Computed values

* O interstitial at the SiO2/Si0.5Ge0.5(001) interface (Si0.5Ge0.5 strained to Si), 0.9 Å into the Si0.5Ge0.5 from interface 2, 2 Si neighbours at charge 0, 2 Si at charge -2: HISS (remark: one site in one model; one charge is only metastable; the defect moves or rebonds away from this site; its depth differs with its charge; the same calculation in HSE06 missed its lab check) 0/-2 trap level above the Si0.5Ge0.5 valence band edge 2.65 eV